Calculated properties

Q: What does GGA-PBEsol give for a (001) slab of CdIn₂ (slab thickness ca. 8 Å, Miller indices {111} in the underlying cubic lattice, Ga substitution at the outermost In positions)?
A: The average nearest-neighbor distance ⟨dNN⟩ is 2.984 Å, the thickness between the outermost atoms is 4.625 Å and the nearest-neighbour separation between a substitutional atom and the host film is 2.984 Å.